Relaxed structures from a DFT study of these cases:
- a 2-atom Re cluster on monolayer MoTe2
- a single Re adatom on monolayer MoTe2
- a 3-atom Re cluster on monolayer MoTe2
- a 4-atom Re cluster on monolayer MoTe2
- a 5-atom Re cluster on monolayer MoTe2
- a 6-atom Re cluster on monolayer MoTe2

They can include metastable forms and reference structures, such as a clean host or a free molecule. Learned potentials proposed many of the starting structures, and made any amorphous part.

A slab (Mo16Re3Te32, net moment 1 μB), relaxed in r2SCAN+rVV10:
51
Lattice="14.1584 0 0 7.0792 12.2615 0 0 0 22.1" pbc="T T F"
Te 6.931 4.17 1.698
Te 8.699 7.238 1.699
Te 3.525 4.179 1.838
Te 6.992 10.188 1.838
Te 8.847 0.912 1.876
Te 5.233 1.066 1.913
Te 12.481 7.21 1.875
Te 15.96 7.191 1.876
Te 14.143 10.227 1.911
Te 17.681 10.173 1.873
Te 10.542 10.262 1.915
Te 5.284 7.169 2.022
Te 1.552 1.149 2.124
Te 12.207 1.089 2.24
Te 14.01 4.211 2.239
Te 10.5 4.153 2.251
Mo 8.372 3.028 3.578
Mo 10.411 6.56 3.577
Mo 3.466 0.044 3.701
Mo 7.043 0.022 3.664
Mo 5.294 3.174 3.673
Mo 8.743 9.155 3.672
Mo 12.353 9.215 3.665
Mo 15.966 9.177 3.722
Mo 1.993 3.319 3.821
Mo 7.162 6.079 3.752
Mo 17.631 6.131 3.765
Mo 14.36 6.342 3.825
Mo 19.434 9.259 3.766
Mo 6.973 11.943 3.823
Mo 17.618 11.978 3.825
Mo 13.766 2.271 4.132
Re 10.939 2.434 4.482
Re 12.209 4.635 4.483
Re 9.522 4.72 4.971
Te 10.563 10.23 5.449
Te 8.799 1.04 5.529
Te 1.701 1.064 5.522
Te 5.272 1.063 5.452
Te 5.321 7.147 5.472
Te 12.344 7.188 5.529
Te 14.117 10.242 5.458
Te 3.691 4.167 5.65
Te 6.993 4.133 5.705
Te 8.764 7.204 5.703
Te 16.022 7.271 5.662
Te 7.086 10.048 5.651
Te 17.643 10.078 5.666
Te 12.354 0.631 5.852
Te 14.479 4.314 5.852
Te 11.072 3.825 6.816

A slab (Mo16Re3Te32, net moment 1 μB), relaxed in PBEsol:
51
Lattice="13.9651 0 0 6.9826 12.0942 0 0 0 21.7983" pbc="T T F"
Te 12.225 6.977 1.848
Te 10.408 10.123 1.847
Te 8.738 1.012 1.94
Te 12.246 1.024 1.919
Te 6.961 4.025 1.926
Te 10.474 4.002 1.899
Te 5.221 7.04 1.926
Te 8.704 7.04 1.929
Te 6.955 10.094 1.902
Te 17.466 10.083 1.94
Te 1.782 1.029 1.974
Te 5.262 1.009 1.966
Te 3.519 4.047 2.009
Te 14.001 4.053 1.973
Te 15.726 7.077 1.969
Te 13.955 10.07 2.008
Mo 12.025 8.96 3.626
Mo 10.501 0.014 3.725
Mo 12.22 3.033 3.732
Mo 8.707 3.055 3.724
Mo 6.948 6.028 3.741
Mo 10.493 6.015 3.691
Mo 5.251 9.034 3.726
Mo 8.71 9.102 3.69
Mo 6.99 12.093 3.732
Mo 7.003 0.062 3.765
Mo 1.765 3.035 3.785
Mo 5.294 3.008 3.785
Mo 13.949 6.105 3.764
Mo 17.475 6.104 3.785
Mo 15.779 9.06 3.769
Mo 10.516 12.053 3.764
Te 13.703 9.932 5.38
Te 1.76 0.989 5.548
Te 12.26 1.033 5.533
Te 10.473 4.046 5.527
Te 13.954 4.054 5.548
Te 12.158 7.03 5.544
Te 8.733 7.057 5.478
Te 10.419 10.037 5.544
Te 6.995 10.07 5.525
Te 8.815 1.06 5.564
Te 7.008 4.041 5.584
Te 3.526 4.051 5.565
Te 5.258 7.072 5.587
Te 17.552 10.13 5.574
Te 5.261 0.981 5.674
Te 15.701 7.087 5.674
Re 15.542 9.429 7.071
Re 14.2 11.766 7.084
Re 14.676 10.476 8.875

A slab (Mo16Re3Te32, net moment 1 μB), relaxed in rev-vdW-DF2:
51
Lattice="14.1524 0 0 7.0762 12.2564 0 0 0 22.0907" pbc="T T F"
Te 7.055 4.098 1.949
Te 10.613 4.072 1.946
Te 12.384 7.125 1.92
Te 15.932 7.13 1.945
Te 10.59 10.241 1.943
Te 1.784 1.018 2.007
Te 5.326 1.021 2.022
Te 8.825 1.016 2.024
Te 12.373 1.014 1.99
Te 3.557 4.072 2.01
Te 14.158 4.081 2.002
Te 5.298 7.152 1.976
Te 8.835 7.155 1.974
Te 7.063 10.217 1.977
Te 14.155 10.243 2.032
Te 17.718 10.229 1.958
Mo 12.29 9.136 3.739
Mo 16.006 9.151 3.743
Mo 7.062 0.049 3.85
Mo 1.778 3.059 3.81
Mo 5.364 3.073 3.81
Mo 8.814 3.131 3.76
Mo 12.363 3.061 3.792
Mo 7.061 6.117 3.782
Mo 10.631 6.116 3.751
Mo 17.683 6.141 3.792
Mo 14.148 6.163 3.782
Mo 5.301 9.183 3.791
Mo 8.846 9.215 3.775
Mo 10.632 12.231 3.819
Mo 17.689 12.225 3.809
Mo 21.223 12.251 3.795
Te 14.116 10.062 5.469
Te 1.759 1.011 5.611
Te 12.394 1.023 5.608
Te 3.555 4.098 5.599
Te 7.093 4.109 5.636
Te 10.604 4.112 5.585
Te 14.143 4.099 5.59
Te 5.313 7.144 5.604
Te 8.851 7.149 5.56
Te 12.353 7.127 5.591
Te 15.925 7.154 5.617
Te 7.079 10.202 5.598
Te 10.607 10.189 5.617
Te 5.261 1.04 5.72
Te 8.969 1.154 5.701
Te 17.68 10.209 5.661
Re 14.311 12.075 7.099
Re 15.73 10.109 7.735
Re 15.696 11.907 8.967

A slab (Mo16Re3Te32, net moment 1 μB), relaxed in PBEsol:
51
Lattice="13.9651 0 0 6.9826 12.0942 0 0 0 21.7983" pbc="T T F"
Te 8.661 1.051 1.849
Te 17.46 9.998 1.849
Te 1.759 1.015 1.937
Te 5.211 1.022 1.904
Te 3.519 4.048 1.921
Te 13.978 4.039 1.937
Te 12.198 7.048 1.933
Te 15.71 7.025 1.904
Te 10.457 10.063 1.933
Te 13.942 10.065 1.93
Te 12.207 1.001 1.999
Te 10.495 4.036 1.962
Te 7.018 4.053 1.973
Te 5.273 7.075 1.973
Te 8.756 7.071 2.009
Te 6.997 10.095 1.962
Mo 17.266 11.984 3.624
Mo 6.965 0.03 3.694
Mo 1.77 3.038 3.725
Mo 5.246 3.021 3.734
Mo 13.945 6.074 3.729
Mo 17.459 6.057 3.734
Mo 15.728 9.04 3.694
Mo 12.19 9.054 3.744
Mo 10.487 12.063 3.729
Mo 8.77 2.985 3.763
Mo 12.239 3.09 3.757
Mo 10.525 6.029 3.789
Mo 7.003 6.059 3.786
Mo 8.739 9.124 3.788
Mo 19.189 9.126 3.763
Mo 7.05 12.078 3.757
Te 11.979 0.868 5.359
Te 5.25 1.001 5.529
Te 8.68 0.968 5.542
Te 6.998 4.012 5.549
Te 3.531 4.054 5.533
Te 5.228 7.078 5.55
Te 15.711 7.07 5.529
Te 13.971 10.082 5.486
Te 17.398 10.057 5.542
Te 1.829 1.058 5.568
Te 14.05 4.079 5.568
Te 8.76 7.073 5.57
Te 12.244 7.064 5.585
Te 10.493 10.095 5.585
Te 10.497 4 5.674
Te 6.967 10.115 5.673
Re 13.786 0.37 7.1
Re 12.449 2.684 7.099
Re 12.88 1.39 8.895

A slab (Mo16Re3Te32, net moment 1 μB), relaxed in rev-vdW-DF2:
51
Lattice="14.1524 0 0 7.0762 12.2564 0 0 0 22.0907" pbc="T T F"
Te 5.284 1.037 1.95
Te 8.779 1.061 1.897
Te 15.923 7.122 1.95
Te 17.692 10.136 1.898
Te 1.785 1.029 1.979
Te 12.371 1.014 2.028
Te 3.567 4.102 1.964
Te 7.11 4.107 2.018
Te 10.631 4.092 2.007
Te 14.166 4.095 1.979
Te 12.362 7.143 1.981
Te 5.343 7.168 2.018
Te 7.09 10.225 2.007
Te 10.598 10.198 1.981
Te 14.129 10.2 1.975
Te 8.872 7.165 2.053
Mo 7.058 0.029 3.748
Mo 15.938 9.162 3.748
Mo 17.508 12.151 3.675
Mo 8.884 3.027 3.814
Mo 1.794 3.078 3.772
Mo 5.317 3.063 3.786
Mo 12.4 3.125 3.799
Mo 7.098 6.141 3.837
Mo 10.661 6.111 3.841
Mo 17.694 6.138 3.786
Mo 14.136 6.158 3.779
Mo 8.854 9.242 3.841
Mo 12.354 9.175 3.797
Mo 19.447 9.244 3.814
Mo 7.137 12.24 3.799
Mo 10.632 12.227 3.779
Te 12.154 0.889 5.419
Te 14.158 10.217 5.546
Te 5.319 1.016 5.588
Te 8.799 0.981 5.596
Te 1.843 1.069 5.615
Te 3.576 4.107 5.59
Te 7.092 4.068 5.609
Te 14.231 4.126 5.615
Te 5.3 7.172 5.609
Te 8.874 7.166 5.632
Te 12.408 7.157 5.641
Te 15.923 7.162 5.588
Te 10.633 10.231 5.641
Te 17.633 10.193 5.596
Te 10.642 4.051 5.729
Te 7.06 10.255 5.729
Re 13.97 0.39 7.19
Re 12.629 2.711 7.189
Re 13.054 1.41 8.991

A slab (Mo16Re4Te32), relaxed in r2SCAN+rVV10:
52
Lattice="14.1584 0 0 7.0792 12.2615 0 0 0 22.1" pbc="T T F"
Te 1.703 1.042 1.949
Te 5.308 1.021 1.944
Te 8.916 1.046 1.948
Te 7.133 4.133 1.948
Te 10.602 10.15 1.949
Te 12.389 1.018 2.029
Te 3.488 4.134 1.953
Te 10.631 4.094 2.03
Te 14.153 4.092 2.037
Te 12.39 7.145 2.036
Te 5.309 7.164 2.028
Te 8.846 7.155 2.029
Te 15.934 7.156 2.02
Te 14.173 10.15 1.953
Te 7.067 10.211 2.027
Te 17.708 10.211 2.028
Mo 5.31 3.257 3.68
Mo 10.451 12.165 3.682
Mo 14.325 12.166 3.68
Mo 1.8 3.044 3.805
Mo 8.823 3.05 3.802
Mo 12.387 3.055 3.826
Mo 3.547 6.13 3.809
Mo 7.065 6.123 3.812
Mo 10.609 6.134 3.826
Mo 14.175 6.141 3.824
Mo 5.308 9.195 3.838
Mo 8.847 9.213 3.813
Mo 12.385 9.232 3.805
Mo 15.931 9.203 3.809
Mo 7.093 12.251 3.813
Mo 17.684 12.254 3.812
Te 5.31 1.022 5.028
Te 12.388 1.002 5.603
Te 10.616 4.085 5.604
Te 14.162 4.089 5.6
Te 5.307 7.137 5.622
Te 8.832 7.163 5.603
Te 12.392 7.155 5.6
Te 15.946 7.163 5.61
Te 7.087 10.222 5.626
Te 17.683 10.224 5.622
Te 1.757 1.038 5.679
Te 8.86 1.041 5.673
Te 3.519 4.09 5.678
Te 7.101 4.087 5.673
Te 10.627 10.199 5.679
Te 14.15 10.199 5.678
Re 3.918 0.218 7.004
Re 6.702 0.222 7.002
Re 5.313 2.627 7.002
Re 5.306 1.02 8.726

A slab (Mo16Re4Te32, net moment 2 μB), relaxed in r2SCAN+rVV10:
52
Lattice="14.1584 0 0 7.0792 12.2615 0 0 0 22.1" pbc="T T F"
Te 1.674 1.075 1.914
Te 8.95 1.073 1.935
Te 3.459 4.134 1.927
Te 14.174 10.088 1.927
Te 5.346 0.999 1.973
Te 12.386 1.024 2.033
Te 7.111 4.108 1.99
Te 10.628 4.108 2.026
Te 14.14 4.099 2.049
Te 12.378 7.132 2.024
Te 15.931 7.147 2.037
Te 5.285 7.151 2.033
Te 8.842 7.163 2.015
Te 7.066 10.243 2.029
Te 10.63 10.186 2.001
Te 17.704 10.214 2.029
Mo 3.296 0.003 3.707
Mo 5.216 3.267 3.711
Mo 14.452 12.074 3.687
Mo 14.167 0.032 3.828
Mo 1.795 3.048 3.8
Mo 8.872 3.078 3.82
Mo 12.366 3.061 3.832
Mo 3.521 6.099 3.832
Mo 7.073 6.141 3.802
Mo 10.61 6.138 3.83
Mo 14.15 6.15 3.834
Mo 8.834 9.207 3.8
Mo 12.417 9.162 3.824
Mo 15.939 9.192 3.818
Mo 19.468 9.2 3.825
Mo 17.704 12.258 3.816
Te 5.429 0.941 4.966
Te 8.853 1.038 5.645
Te 12.381 1.015 5.622
Te 7.092 4.111 5.618
Te 10.62 4.102 5.631
Te 14.159 4.086 5.593
Te 5.304 7.146 5.608
Te 12.377 7.14 5.634
Te 8.827 7.173 5.607
Te 15.933 7.156 5.622
Te 7.081 10.231 5.61
Te 10.615 10.2 5.613
Te 17.714 10.212 5.625
Te 1.755 1.053 5.681
Te 3.511 4.076 5.675
Te 14.153 10.196 5.659
Re 5.389 2.397 7.046
Re 4.155 0.257 7.051
Re 7.2 1.232 7.872
Re 13.152 11.545 7.881

A slab (Mo16Re4Te32, net moment 2 μB), relaxed in r2SCAN+rVV10:
52
Lattice="14.1584 0 0 7.0792 12.2615 0 0 0 22.1" pbc="T T F"
Te 5.319 1.007 2.039
Te 8.887 1.028 1.967
Te 12.396 1.016 2.037
Te 1.71 1.056 1.972
Te 3.497 4.104 1.972
Te 7.097 4.094 1.951
Te 10.627 4.082 2.039
Te 14.167 4.083 2.037
Te 8.852 7.134 1.95
Te 12.403 7.114 1.965
Te 5.302 7.157 2.017
Te 15.916 7.157 2.027
Te 7.043 10.247 1.971
Te 10.639 10.218 2.04
Te 14.194 10.198 1.984
Te 17.687 10.225 2.027
Mo 5.3 3.173 3.74
Mo 8.752 9.15 3.738
Mo 10.607 0.021 3.819
Mo 3.407 0.08 3.782
Mo 8.816 3.041 3.793
Mo 1.79 3.059 3.825
Mo 12.408 3.054 3.827
Mo 7.11 6.114 3.772
Mo 14.134 6.13 3.818
Mo 17.682 6.115 3.801
Mo 10.624 6.171 3.792
Mo 12.487 9.099 3.78
Mo 15.929 9.195 3.823
Mo 19.473 9.219 3.801
Mo 7.095 12.247 3.825
Mo 14.286 12.225 3.781
Te 5.351 1.072 5.402
Te 10.599 10.158 5.396
Te 8.857 1.036 5.634
Te 12.389 1.011 5.615
Te 3.559 4.097 5.614
Te 7.067 4.095 5.586
Te 10.6 4.098 5.57
Te 14.167 4.091 5.615
Te 5.322 7.146 5.565
Te 12.38 7.137 5.635
Te 15.932 7.142 5.607
Te 8.837 7.161 5.585
Te 7.081 10.197 5.614
Te 14.14 10.229 5.646
Te 17.708 10.219 5.607
Te 1.76 1.027 5.712
Re 5.212 0.844 8.012
Re 10.716 10.376 8.009
Re 12.925 10.92 8.041
Re 2.993 0.306 8.079

A slab (Mo16Re4Te32), relaxed in r2SCAN+rVV10:
52
Lattice="14.1584 0 0 7.0792 12.2615 0 0 0 22.1" pbc="T T F"
Te 1.775 1.024 2.042
Te 5.305 1.024 2.042
Te 8.787 1.068 1.953
Te 12.45 1.068 1.952
Te 3.539 4.082 2.042
Te 7.075 4.085 2.013
Te 10.618 4.093 2.031
Te 14.161 4.086 2.014
Te 5.318 7.075 1.953
Te 8.854 7.149 2.031
Te 12.383 7.15 2.031
Te 15.919 7.076 1.952
Te 7.15 10.248 1.952
Te 10.619 10.221 2.014
Te 14.088 10.248 1.952
Te 17.699 10.218 1.957
Mo 10.619 0.21 3.68
Mo 5.491 9.091 3.681
Mo 15.747 9.092 3.681
Mo 5.326 3.075 3.828
Mo 8.836 3.06 3.811
Mo 12.4 3.06 3.811
Mo 15.911 3.075 3.827
Mo 7.068 6.122 3.811
Mo 10.619 6.131 3.829
Mo 14.17 6.124 3.811
Mo 17.697 6.171 3.82
Mo 8.85 9.209 3.811
Mo 12.388 9.21 3.811
Mo 10.618 12.243 3.827
Mo 14.193 12.241 3.82
Mo 21.203 12.242 3.82
Te 17.698 10.218 5.02
Te 1.77 1.022 5.603
Te 5.308 1.022 5.603
Te 3.539 4.086 5.603
Te 7.091 4.094 5.62
Te 10.619 4.077 5.607
Te 14.146 4.094 5.619
Te 8.84 7.157 5.607
Te 12.398 7.158 5.607
Te 10.619 10.204 5.619
Te 8.828 1.041 5.665
Te 12.411 1.041 5.667
Te 5.315 7.125 5.665
Te 15.923 7.125 5.668
Te 7.107 10.228 5.668
Te 14.132 10.227 5.668
Re 16.281 9.4 6.97
Re 19.117 9.399 6.969
Re 17.698 11.856 6.968
Re 17.7 10.219 8.632

A slab (Mo16Re4Te32, net moment 4 μB), relaxed in r2SCAN+rVV10:
52
Lattice="14.1584 0 0 7.0792 12.2615 0 0 0 22.1" pbc="T T F"
Te 12.627 1.133 0.6
Te 10.781 4.154 0.565
Te 14.56 4.264 1.688
Te 8.639 0.869 1.76
Te 8.841 7.189 1.936
Te 7.137 10.157 1.926
Te 7.022 4.04 2.031
Te 3.723 4.093 2.004
Te 5.365 7.157 2.044
Te 16.051 7.248 1.997
Te 17.662 10.146 2.025
Te 1.772 0.966 2.134
Te 12.375 7.139 2.127
Te 5.244 0.94 2.17
Te 14.086 10.161 2.171
Te 10.591 10.169 2.292
Re 11.035 2.258 2.417
Re 19.4 11.988 2.743
Re 9.487 4.636 2.752
Re 13.558 2.1 3.01
Mo 12.157 4.472 2.998
Mo 1.986 3.168 3.779
Mo 3.597 6.129 3.835
Mo 14.389 6.206 3.781
Mo 8.584 2.528 3.904
Mo 5.293 3.006 3.94
Mo 7.144 6.24 3.86
Mo 5.479 9.163 3.86
Mo 15.9 9.161 3.934
Mo 17.128 12.252 3.9
Mo 8.736 9.115 4.032
Mo 12.41 9.139 4.024
Mo 14.12 12.215 3.96
Mo 10.607 12.252 4.032
Mo 10.415 6.546 4.067
Mo 7.367 11.827 4.072
Te 12.364 0.938 5.157
Te 13.938 3.91 5.154
Te 10.544 4.061 5.192
Te 7.111 4.08 5.636
Te 17.74 10.205 5.633
Te 3.564 4.121 5.716
Te 5.324 7.133 5.67
Te 12.532 7.051 5.742
Te 16.002 7.106 5.714
Te 5.295 1 5.788
Te 1.791 1.135 5.758
Te 10.592 10.162 5.777
Te 14.165 10.167 5.781
Te 8.696 0.902 6.014
Te 8.721 7.178 5.963
Te 7.061 10.059 5.976

A slab (Mo16Re4Te32), relaxed in PBEsol:
52
Lattice="13.9651 0 0 6.9826 12.0942 0 0 0 21.7983" pbc="T T F"
Te 8.848 1.072 1.719
Te 1.697 1.036 1.864
Te 7.019 4.041 1.918
Te 3.445 4.051 1.888
Te 8.717 7.062 1.945
Te 12.215 7.05 1.939
Te 10.447 10.027 1.93
Te 6.975 10.085 1.937
Te 17.472 10.095 1.941
Te 5.288 0.972 1.961
Te 12.222 0.987 1.986
Te 10.445 4.042 2.014
Te 13.955 4.05 1.971
Te 5.226 7.044 1.977
Te 15.71 7.081 1.968
Te 13.933 10.06 1.964
Mo 7.409 0.024 3.662
Mo 10.367 0.019 3.731
Mo 1.769 2.998 3.741
Mo 5.208 3.191 3.686
Mo 15.745 9.111 3.749
Mo 10.257 12.031 3.692
Mo 8.677 2.881 3.762
Mo 12.223 3.018 3.765
Mo 3.47 6.013 3.766
Mo 7.004 6.039 3.757
Mo 10.47 6.109 3.776
Mo 13.953 6.082 3.772
Mo 12.145 9.014 3.785
Mo 5.251 9.086 3.759
Mo 8.69 9.07 3.756
Mo 7.035 12.082 3.762
Te 5.374 0.88 4.956
Te 12.201 0.969 5.52
Te 10.444 4.029 5.519
Te 13.964 4.038 5.544
Te 5.232 7.048 5.544
Te 1.719 1.034 5.638
Te 3.454 4.022 5.604
Te 7.001 4.035 5.611
Te 12.221 7.038 5.618
Te 8.704 7.066 5.582
Te 15.718 7.098 5.557
Te 10.425 10.021 5.604
Te 6.971 10.08 5.583
Te 13.94 10.123 5.551
Te 17.477 10.096 5.578
Te 8.752 1.031 5.775
Re 4.035 0.233 7.016
Re 5.249 2.388 6.989
Re 12.929 11.317 7.816
Re 7.006 1.201 7.884

A slab (Mo16Re4Te32), relaxed in rev-vdW-DF2:
52
Lattice="14.1524 0 0 7.0762 12.2564 0 0 0 22.0907" pbc="T T F"
Te 8.967 1.081 1.765
Te 1.717 1.049 1.905
Te 3.496 4.109 1.931
Te 5.36 0.986 1.985
Te 12.386 1.008 2.025
Te 7.114 4.098 1.958
Te 14.147 4.104 2.024
Te 5.295 7.141 2.027
Te 12.376 7.14 1.986
Te 8.837 7.152 1.991
Te 15.918 7.175 2.01
Te 7.065 10.223 1.99
Te 10.583 10.156 1.965
Te 14.119 10.203 2.026
Te 17.699 10.232 1.992
Te 10.593 4.093 2.054
Mo 7.504 0.045 3.72
Mo 5.283 3.226 3.728
Mo 10.394 12.186 3.73
Mo 0.043 0.002 3.813
Mo 10.52 0.031 3.785
Mo 8.797 2.925 3.808
Mo 1.805 3.032 3.791
Mo 12.386 3.053 3.818
Mo 7.101 6.117 3.807
Mo 17.662 6.095 3.819
Mo 10.612 6.177 3.828
Mo 14.142 6.17 3.826
Mo 12.294 9.131 3.835
Mo 8.811 9.189 3.806
Mo 15.956 9.22 3.804
Mo 19.467 9.213 3.814
Te 5.425 0.896 5.012
Te 12.368 0.992 5.589
Te 10.586 4.077 5.582
Te 14.159 4.089 5.597
Te 5.301 7.142 5.599
Te 8.824 7.157 5.638
Te 15.927 7.187 5.625
Te 7.064 10.219 5.634
Te 17.705 10.236 5.636
Te 14.12 10.262 5.595
Te 1.756 1.041 5.689
Te 3.515 4.068 5.658
Te 7.09 4.083 5.659
Te 12.38 7.131 5.676
Te 10.563 10.164 5.658
Te 8.871 1.052 5.829
Re 4.128 0.232 7.135
Re 5.334 2.389 7.097
Re 13.125 11.477 7.924
Re 7.109 1.21 7.985

A slab (Mo16Re4Te32), relaxed in PBEsol:
52
Lattice="13.9651 0 0 6.9826 12.0942 0 0 0 21.7983" pbc="T T F"
Te 8.671 1.05 1.889
Te 12.277 1.05 1.889
Te 6.986 4.033 1.948
Te 13.962 4.033 1.948
Te 5.244 6.984 1.889
Te 15.703 6.984 1.889
Te 7.047 10.107 1.889
Te 10.474 10.075 1.948
Te 13.9 10.107 1.889
Te 17.456 10.079 1.942
Te 1.747 1.009 1.977
Te 5.236 1.009 1.977
Te 3.491 4.03 1.977
Te 10.474 4.038 1.962
Te 8.734 7.052 1.962
Te 12.214 7.052 1.962
Mo 10.474 0.224 3.649
Mo 5.431 8.958 3.649
Mo 15.517 8.958 3.649
Mo 5.258 3.035 3.768
Mo 8.723 3.014 3.756
Mo 12.225 3.014 3.756
Mo 15.69 3.035 3.768
Mo 6.971 6.047 3.756
Mo 10.474 6.047 3.771
Mo 13.976 6.047 3.756
Mo 17.456 6.094 3.765
Mo 8.723 9.08 3.756
Mo 12.225 9.08 3.756
Mo 10.474 12.071 3.768
Mo 14.006 12.071 3.765
Mo 20.907 12.071 3.765
Te 17.457 10.079 4.987
Te 1.749 1.01 5.552
Te 5.233 1.01 5.552
Te 8.693 1.04 5.634
Te 12.255 1.04 5.634
Te 3.491 4.027 5.552
Te 6.999 4.041 5.568
Te 10.474 4.023 5.564
Te 13.949 4.041 5.568
Te 5.247 7.008 5.634
Te 15.701 7.008 5.634
Te 8.721 7.059 5.564
Te 12.227 7.059 5.564
Te 7.028 10.093 5.634
Te 10.474 10.06 5.568
Te 13.92 10.093 5.634
Re 16.044 9.264 6.944
Re 18.869 9.263 6.944
Re 17.456 11.709 6.944
Re 17.457 10.079 8.615

A slab (Mo16Re4Te32), relaxed in rev-vdW-DF2:
52
Lattice="14.1524 0 0 7.0762 12.2564 0 0 0 22.0907" pbc="T T F"
Te 8.788 1.065 1.933
Te 12.44 1.065 1.933
Te 5.316 7.079 1.933
Te 15.912 7.079 1.933
Te 7.142 10.241 1.933
Te 14.086 10.241 1.933
Te 1.771 1.023 2.023
Te 5.305 1.023 2.023
Te 3.538 4.083 2.024
Te 7.076 4.086 1.994
Te 10.614 4.091 2.009
Te 14.152 4.086 1.994
Te 8.85 7.147 2.009
Te 12.378 7.147 2.009
Te 10.614 10.213 1.994
Te 17.691 10.214 1.961
Mo 10.614 0.221 3.691
Mo 5.498 9.082 3.691
Mo 15.73 9.082 3.691
Mo 5.326 3.075 3.821
Mo 8.837 3.056 3.807
Mo 12.392 3.056 3.807
Mo 15.902 3.075 3.821
Mo 7.064 6.125 3.807
Mo 10.614 6.128 3.824
Mo 14.164 6.125 3.807
Mo 17.69 6.176 3.815
Mo 8.842 9.204 3.807
Mo 12.386 9.204 3.807
Mo 10.614 12.235 3.821
Mo 14.193 12.233 3.815
Mo 21.188 12.233 3.815
Te 17.691 10.214 5.035
Te 1.77 1.022 5.611
Te 5.306 1.022 5.611
Te 3.538 4.085 5.611
Te 7.091 4.094 5.628
Te 10.614 4.076 5.62
Te 14.138 4.094 5.628
Te 8.837 7.154 5.62
Te 12.391 7.154 5.62
Te 10.614 10.197 5.628
Te 8.815 1.047 5.69
Te 12.414 1.047 5.69
Te 5.314 7.11 5.69
Te 15.915 7.11 5.69
Te 7.114 10.227 5.69
Te 14.115 10.227 5.69
Re 16.268 9.393 7.009
Re 19.113 9.392 7.009
Re 17.69 11.857 7.009
Re 17.691 10.214 8.686

A slab (Mo16Re5Te32, net moment 1 μB), relaxed in r2SCAN+rVV10:
53
Lattice="14.1584 0 0 7.0792 12.2615 0 0 0 22.1" pbc="T T F"
Te 1.768 1.028 1.971
Te 8.839 1.016 2.048
Te 12.379 1.018 1.991
Te 3.544 4.085 1.976
Te 7.085 4.091 1.972
Te 10.61 4.081 1.991
Te 14.158 4.087 1.998
Te 8.846 7.15 1.983
Te 12.393 7.149 1.971
Te 5.315 7.156 1.991
Te 15.929 7.158 1.976
Te 7.075 10.216 1.983
Te 10.608 10.212 1.989
Te 17.704 10.22 1.973
Te 5.354 1.005 2.07
Te 14.166 10.265 2.07
Mo 0.006 0.006 3.775
Mo 1.782 3.058 3.782
Mo 5.326 3.125 3.788
Mo 8.819 3.107 3.796
Mo 12.379 3.06 3.786
Mo 7.083 6.118 3.785
Mo 10.627 6.133 3.775
Mo 14.158 6.145 3.782
Mo 17.691 6.127 3.769
Mo 8.831 9.185 3.782
Mo 12.354 9.171 3.782
Mo 15.988 9.181 3.788
Mo 19.458 9.206 3.785
Mo 10.579 12.244 3.781
Mo 17.719 12.215 3.795
Mo 7.117 0.022 3.888
Te 1.745 1.022 5.585
Te 12.411 1.015 5.577
Te 8.966 1.089 5.632
Te 3.529 4.116 5.579
Te 7.072 4.106 5.618
Te 10.624 4.11 5.577
Te 14.161 4.089 5.571
Te 8.847 7.147 5.575
Te 12.376 7.131 5.585
Te 15.947 7.129 5.579
Te 5.309 7.152 5.565
Te 7.073 10.22 5.575
Te 10.621 10.219 5.585
Te 17.711 10.203 5.618
Te 5.14 1.126 5.651
Te 14.163 10.019 5.652
Re 14.113 12.236 6.971
Re 11.87 10.941 7.921
Re 5.24 0.799 8.641
Re 13.93 10.271 8.643
Re 7.285 0.121 9.41

A slab (Mo16Re5Te32, net moment 1 μB), relaxed in r2SCAN+rVV10:
53
Lattice="14.1584 0 0 7.0792 12.2615 0 0 0 22.1" pbc="T T F"
Te 10.524 4.16 1.901
Te 14.249 4.154 1.908
Te 7.077 10.158 1.937
Te 17.699 10.155 1.931
Te 1.776 1.019 2.032
Te 5.311 0.989 2.029
Te 8.847 1.022 2.034
Te 12.388 1.035 2.015
Te 3.56 4.079 2.017
Te 7.059 4.08 2.017
Te 5.308 7.146 2.018
Te 8.837 7.17 2.001
Te 12.388 7.159 2.027
Te 15.939 7.167 2
Te 10.606 10.2 2.019
Te 14.173 10.2 2.02
Mo 12.38 3.424 3.68
Mo 5.311 3.043 3.823
Mo 8.858 3.12 3.808
Mo 15.925 3.111 3.809
Mo 7.089 6.13 3.806
Mo 10.581 6.132 3.786
Mo 14.195 6.132 3.787
Mo 17.687 6.13 3.806
Mo 8.821 9.192 3.807
Mo 12.388 9.205 3.816
Mo 15.959 9.191 3.806
Mo 19.465 9.226 3.786
Mo 7.183 12.063 3.789
Mo 17.596 12.054 3.787
Mo 10.62 12.221 3.82
Mo 14.16 12.222 3.82
Te 12.386 1.194 5.004
Te 5.311 0.987 5.609
Te 1.832 1.06 5.627
Te 8.793 1.061 5.625
Te 3.552 4.096 5.608
Te 7.068 4.097 5.608
Te 5.308 7.155 5.572
Te 8.851 7.156 5.604
Te 12.388 7.151 5.576
Te 15.925 7.154 5.605
Te 10.608 10.187 5.618
Te 14.172 10.188 5.617
Te 10.601 4.116 5.659
Te 14.175 4.111 5.655
Te 7.02 10.129 5.742
Te 17.754 10.126 5.744
Re 11.03 0.483 7.076
Re 13.752 0.491 7.072
Re 11.254 2.646 7.904
Re 13.52 2.652 7.902
Re 19.478 11.097 7.999
